SnCo4Sc5(110) [P4/mmm], 6.5 Å film; HSE; density of states within about 0.2 eV of the Fermi level: 0.386 states/eV per atom